Platinum-site vanadium (next to 3 Pt and 3 Te) in mitrofanovite Pt3Te4 (substitution level 1/12) was studied in HSE06 hybrid DFT, where its substitution energy equals 0.6 eV.
Within optB86b-vdW, aluminum-site silver (site 4 of 4) in kyanite (Al2SiO5) (P-1) (substitution level 1/8) (remark: doubtful: it includes the strain energy of another functional's geometry) is found to have a substitution energy of 9.5 eV.
Within BEEF-vdW, zirconium-site hafnium (site 1 of 2) in Zr3NbC4 (Cmmm) (substitution level 1/12) (remark: doubtful: it includes the strain energy of another functional's geometry) is found to have a substitution energy of -0.1 eV.
Tin-site bismuth in Ca2SnO4 (Imma) (substitution level 1/4) was studied in DFT (PBEsol), where its substitution energy equals 2.4 eV.
Molybdenum-site rhenium in MoCoGa (F-43m) (substitution level 1/8) was studied in HSE06 hybrid DFT (remark: doubtful: it includes the strain energy of another functional's geometry), where its substitution energy equals 1.0 eV.
Within r2SCAN meta-GGA, gold-site silver in BaAu2Ga2 (I4/mmm) (substitution level 1/10) is found to have a substitution energy of 0.9 eV.
Within HSE06 hybrid DFT, As substituting for Se in a sheet of ZrSeTe (1 in 12) (remark: doubtful: it includes the strain energy of another functional's geometry) is found to have a substitution energy of 1.5 eV.
Within DFT (PBEsol), antimony-site germanium (site 2 of 2) in In4Sb3Se (I-42m) (substitution level 1/12) is found to have a substitution energy of -0.3 eV.
Within DFT (PBEsol), Li substituting for Mg (4-fold site) in Mg3BN3 (P4/mmm) (1 in 24) is found to have a substitution energy of 1.5 eV.
Within PET-MAD-S 1.6 (machine-learned potential), scandium-site tin in Sc4AlN5 (I4/m) (substitution level 1/12) is found to have a substitution energy of 4.9 eV.
Within r²SCAN+D3(BJ), hafnium-site yttrium in Hf2ZrTiSe8 (P2/m) (substitution level 1/6) is found to have a substitution energy of -0.2 eV.
Within r2SCAN meta-GGA, platinum-site zinc in FePtCu2 (I-4m2) (substitution level 1/8) is found to have a substitution energy of 1.1 eV.